An O atom (neighbours Zn at 1.92 Å (which has 3 O), In at 2.12 Å (5 O), In at 2.22 Å (5 O), In at 2.33 Å (6 O); 2.38 Å from the defect) at an O vacancy holding two H (charge +1; as two H on metals; the missing O was bonded to 2 In and 2 Zn; nearest metals In at 2.0 Å, In at 2.2 Å, Zn at 2.2 Å, Zn at 2.3 Å and Ga at 3.4 Å) in amorphous InGaZnO4 of low density (5.24 g/cm³) was studied in HSE06 on r2SCAN geometries (remark: a learned potential made the glass; this form is never the stable one in HSE06), where its local s spin magnetization inside the PAW sphere equals 0.005 electrons and its spin-up minus spin-down p occupancy of the atom's PAW sphere equals 0.128 electrons.